{"formula": "Pa3Si", "sg": "Pm-3m", "xc": "r2SCAN meta-GGA", "lowest antisite pair formation energy [eV]": 1.04}
{"formula": "Y4Ga2O", "sg": "P21/m", "case": "(120) surface", "xc": "r2SCAN meta-GGA", "workfunction [eV]": 3.42}